Simulation summary

| compound | symmetry | method | remark | alloy formation energy referenced to the Fm-3m phases of lead and tin [meV per atom] | S-wave velocity of the polycrystalline material [km s⁻¹] | Debye temperature derived from elastic moduli [K] |
|---|---|---|---|---|---|---|
| Pb3Sn | Pm-3m, no. 221 | PBEsol | doubtful | 10.86 | 1.100 | 120.1 |